Simulation summary

formula, case, theory, remark, result
Si-O acid hydrolysis of SiF3-OSi(NH2)3 (SiON cluster model) by H3O⁺(aq), "plus 3 explicit H2O, etchant conc. 1 M, proceeding associatively", ωB97M-V/SMD//B3LYP-D4, "this method missed its lab check; no saddle was found, so a constrained structure stands in for it", "Gibbs energy of the first transition state relative to the separated reactants (Si-O forms, 25 °C) 4.7 kJ/mol"
HO2⁻-mediated Ge–Ge bond oxidation of the Ge model cluster Ge(GeH3)2F–GeH3 in water, "stepwise oxidative pathway, 1 M etchant, 3 added explicit waters", ωB97M-V/C-PCM//B3LYP-D4, "this method missed its lab check; no saddle was found, so a constrained structure stands in for it; in ωB97M-V/SMD it lies below a neighboring minimum, so is no barrier from that side", "Gibbs energy of the first transition state relative to the separated reactants (Ge-O forms, 25 °C) 23.7 kJ/mol"
the aqueous cleavage of the Ge-Ge bond of Ge(GeH3)2(OH)-GeH3 (a cluster model of germanium) by F⁻, "3 further explicit waters, etchant at 1 mol/L, direct path with no adduct", ωB97M-V/SMD//B3LYP-D4, "this method missed its lab check; no saddle was found, so a constrained structure stands in for it", "Gibbs energy of the first transition state relative to the separated reactants (Ge-F forms and Ge-Ge breaks, 25 °C) 115.3 kJ/mol"
aqueous cleavage of the Si-O bond of Si(CH3)2(OSi(CH3)3)-OSi(CH3)3 by OH⁻, "plus 3 explicit H2O, etchant conc. 1 M, proceeding associatively", r2SCAN-D4/SMD//B3LYP-D4, "this method missed its lab check; in ωB97M-V/SMD it lies below a neighboring minimum, so is no barrier from that side", "Gibbs energy of the first transition state relative to the separated reactants (Si-O forms, 25 °C) 81.6 kJ/mol"
the aqueous cleavage of the Si-Ge bond of SiH(GeH3)F-GeH3 (a cluster model of SiGe) by F⁻, "3 further explicit waters, etchant at 1 mol/L, associative path", ωB97M-V/SMD//B3LYP-D4, "this method missed its lab check; no saddle was found, so a constrained structure stands in for it; in ωB97M-V/SMD it lies below a neighboring minimum, so is no barrier from that side", "Gibbs energy of the first transition state relative to the separated reactants (Si-F forms, 25 °C) 30.7 kJ/mol"
the aqueous cleavage of the Si-N bond of Si(OH)3-NHSi(OH)3 (a cluster model of silicon nitride) by HF with H3O⁺, "3 further explicit waters, etchant at 1 mol/L, its parts already together, associative path", ωB97M-V/C-PCM//B3LYP-D4, "this method missed its lab check; in ωB97M-V/SMD it lies below a neighboring minimum, so is no barrier from that side", "Gibbs energy of the first transition state relative to the separated reactants (Si-F forms and 2 H transfers, 25 °C) 11.3 kJ/mol"
aqueous cleavage of the Ga-N bond of Ga(OH)2(H2O)-NHGa(OH)2(H2O) (a cluster model of GaN) by oxalic acid, "3 added explicit waters, c(etchant) = 1 mol/L, via initial addition of the new group to the metal", LC-ωPBE-D3(BJ)/SMD//B3LYP-D4, "this method missed its lab check; in ωB97M-V/SMD it lies below a neighboring minimum, so is no barrier from that side; the vibrations don't confirm a saddle; includes the metal's uptake of water; the metal may hold too few waters; forms with a further bridge, which can be much lower, were left out", "Gibbs energy of the first transition state relative to the separated reactants (Ga-O forms, 25 °C) -7.7 kJ/mol"
Si-Si bond oxidation by peracetic acid in water (Si cluster model SiH2(OH)-SiH(SiH3)2), "stepwise oxidative pathway, 1 M etchant, 3 added explicit waters", ωB97M-V/C-PCM//B3LYP-D4, "this method missed its lab check; in ωB97M-V/SMD it lies below a neighboring minimum, so is no barrier from that side", "Gibbs energy of the first transition state relative to the separated reactants (Si-O forms and H transfer, 25 °C) 77.4 kJ/mol; Gibbs energy of the second transition state relative to the separated reactants (H transfer, 25 °C) 75.7 kJ/mol"
"aqueous cleavage of the Si-C bond of Si(OH)3-CH2OH (a cluster model of a low-k film, as made or after a plasma) by water", "microsolvated by 3 additional waters, in pure water, associative channel", DLPNO-CCSD(T)/CBS//B3LYP-D4 plus ωB97M-V/SMD solvation, "this method missed its lab check; in ωB97M-V/SMD it lies below a neighboring minimum, so is no barrier from that side", "Gibbs energy of the first transition state relative to the separated reactants (Si-O forms and 2 H transfers, 25 °C) 94.5 kJ/mol"
aqueous Si–N hydrolysis assisted by H3PO4 at the SiH-NH corner site of a Si4(NH)6 cage cluster model of silicon nitride with the remaining corners capped by H, "plus 3 explicit H2O, etchant conc. 1 M, proceeding associatively", LC-ωPBE-D3(BJ)/SMD//B3LYP-D4, "this method missed its lab check; no saddle was found, so a constrained structure stands in for it", "Gibbs energy of the first transition state relative to the separated reactants (Si-O forms, 25 °C) -1.5 kJ/mol"
oxidation of the Si–C bond in SiF3-CH3 (a cluster model of a low-k organosilicate dielectric) by aqueous H2O2, "stepwise oxidative pathway, 1 M etchant, 3 added explicit waters", ωB97M-V/C-PCM//B3LYP-D4, "this method missed its lab check; in ωB97M-V/SMD it lies below a neighboring minimum, so is no barrier from that side", "Gibbs energy of the first transition state relative to the separated reactants (Si-O forms and H transfer, 25 °C) 58.6 kJ/mol"
Si–Cl bond scission via acid hydrolysis with H3O⁺(aq) in the post-halogen-etch silicon model cluster Si(SiH3)3–Cl, "plus 3 explicit H2O, etchant conc. 1 M, proceeding associatively", ωB97M-V/SMD//B3LYP-D4, "this method missed its lab check; in ωB97M-V/SMD it lies below a neighboring minimum, so is no barrier from that side; probably too high, as the hydronium must stay beside the bond", "Gibbs energy of the first transition state relative to the separated reactants (Si-O forms, 25 °C) 57.7 kJ/mol"
reaction of the HF2⁻ anion with GeF3–SiH3 (model compound for SiGe) that cleaves the Ge–Si linkage in water, "plus 3 explicit H2O, etchant conc. 1 M, proceeding associatively", ωB97M-V/C-PCM//B3LYP-D4, "this method missed its lab check; no saddle was found, so a constrained structure stands in for it", "Gibbs energy of the first transition state relative to the separated reactants (Ge-F forms, 25 °C) 31.7 kJ/mol"
attack of aqueous NH3 on SiH(SiH3)2–H (molecular model of Si) with Si–H bond rupture, "3 additional explicit water molecules, 1 M etchant, direct pathway without adduct formation", LC-ωPBE-D3(BJ)/SMD//B3LYP-D4, "this method missed its lab check; no saddle was found, so a constrained structure stands in for it", "Gibbs energy of the first transition state relative to the separated reactants (Si-N forms and Si-H breaks, 25 °C) 162.8 kJ/mol"
"Si–O bond scission in Si(CH3)2(OH)-OSi(OH)3, a molecular model of low-k organosilicate glass, via acidic hydrolysis with H3O⁺ in water", "plus 3 explicit H2O, etchant conc. 1 M, proceeding associatively", LC-ωPBE-D3(BJ)/SMD//B3LYP-D4, "this method missed its lab check; in ωB97M-V/SMD it lies below a neighboring minimum, so is no barrier from that side; probably too high, as the hydronium must stay beside the bond", "Gibbs energy of the first transition state relative to the separated reactants (Si-O forms and H transfer, 25 °C) 87.6 kJ/mol"
"aqueous oxidation of the Si-Si bond of SiHF-Si on an edge of a ten-atom cage cut from silicon and capped with H, as on a (100) face (a cluster model of silicon) by peracetic acid", "stepwise oxidative pathway, 1 M etchant, 3 added explicit waters", LC-ωPBE-D3(BJ)/SMD//B3LYP-D4, "this method missed its lab check; in ωB97M-V/SMD it lies below a neighboring minimum, so is no barrier from that side", "Gibbs energy of the first transition state relative to the separated reactants (Si-O forms and H transfer, 25 °C) 30.9 kJ/mol"
the aqueous cleavage of the Ge-O bond of GeF3-OGe(OH)3 (a cluster model of GeO2) by HCl, "3 further explicit waters, etchant at 1 mol/L, its parts already together, associative path", r2SCAN-D4/SMD//B3LYP-D4, "this method missed its lab check; no saddle was found, so a constrained structure stands in for it", "Gibbs energy of the first transition state relative to the separated reactants (Ge-O forms, 25 °C) 9.7 kJ/mol"
H3PO4-assisted hydrolysis of the Si–O bond in the SiO2 cluster model Si(OH)3-OSi(OH)F2 in aqueous solution, "plus 3 explicit H2O, etchant conc. 1 M, proceeding associatively", PBE0-D3(BJ)/SMD//B3LYP-D4, "this method missed its lab check; in ωB97M-V/SMD it lies below a neighboring minimum, so is no barrier from that side", "Gibbs energy of the first transition state relative to the separated reactants (Si-O forms, 25 °C) 38.1 kJ/mol; Gibbs energy of the second transition state relative to the separated reactants (H transfer, 25 °C) 59.1 kJ/mol; Gibbs energy of the third transition state relative to the separated reactants (Si-O breaks and H transfer, 25 °C) 59.4 kJ/mol"
aqueous cleavage of the Si-O bond of Si(CH2NH2)(OH)2-OSiH3 (a cluster model of a low-k film or a silane's monolayer) by acid hydrolysis with H3O⁺, "plus 3 explicit H2O, etchant conc. 1 M, proceeding associatively", PBE0-D3(BJ)/SMD//B3LYP-D4, "this method missed its lab check; in ωB97M-V/SMD it lies below a neighboring minimum, so is no barrier from that side", "Gibbs energy of the first transition state relative to the separated reactants (Si-O forms and 2 H transfers, 25 °C) -1.8 kJ/mol; Gibbs energy of the second transition state relative to the separated reactants (Si-O breaks and H transfer, 25 °C) 4.3 kJ/mol"
aqueous silicon–hydrogen bond oxidation in the SiH(SiH3)2–H cluster model of Si with HO2⁻ as the oxidant, "1 further explicit water, etchant at 1 mol/L, multistep oxidation", LC-ωPBE-D3(BJ)/SMD//B3LYP-D4, "this method missed its lab check; in ωB97M-V/SMD it lies below a neighboring minimum, so is no barrier from that side; with so few waters the separated reactants lie too high, so the etchant seems too reactive", "Gibbs energy of the first transition state relative to the separated reactants (Si-O forms, 25 °C) 30.3 kJ/mol"
cleavage of the Ge-H bond in GeH2(GeH3)-H (Ge cluster model) by aqueous OH⁻, "3 additional explicit water molecules, 1 M etchant, direct pathway without adduct formation", DLPNO-CCSD(T)/CBS//B3LYP-D4 plus ωB97M-V/SMD solvation, "this method missed its lab check; no saddle was found, so a constrained structure stands in for it", "Gibbs energy of the first transition state relative to the separated reactants (Ge-O forms, Ge-H breaks and H transfer, 25 °C) 138.6 kJ/mol"
Ge–Si oxidation reaction between HO2⁻ and the GeHF2–SiH3 molecular cluster model of SiGe in aqueous solution, "stepwise oxidative pathway, 1 M etchant, 3 added explicit waters", PBE0-D3(BJ)/SMD//B3LYP-D4, "this method missed its lab check; no saddle was found, so a constrained structure stands in for it", "Gibbs energy of the first transition state relative to the separated reactants (Ge-O forms, 25 °C) 23.5 kJ/mol"
F⁻-mediated splitting of SiF3-OSiH3 (SiO2 model cluster) at its Si–O bond under aqueous conditions, "plus 3 explicit H2O, etchant conc. 1 M, proceeding associatively", ωB97M-V/C-PCM//B3LYP-D4, "this method missed its lab check; no saddle was found, so a constrained structure stands in for it; in ωB97M-V/SMD it lies below a neighboring minimum, so is no barrier from that side", "Gibbs energy of the first transition state relative to the separated reactants (Si-F forms, 25 °C) 32.9 kJ/mol"
the aqueous cleavage of the Si-O bond of Si(CH3)2F-OSiH3 (a cluster model of a low-k organosilicate) by H3PO4, "3 further explicit waters, etchant at 1 mol/L, associative path", PBE0-D3(BJ)/SMD//B3LYP-D4, "this method missed its lab check; in ωB97M-V/SMD it lies below a neighboring minimum, so is no barrier from that side", "Gibbs energy of the first transition state relative to the separated reactants (Si-O forms, 25 °C) 76.3 kJ/mol"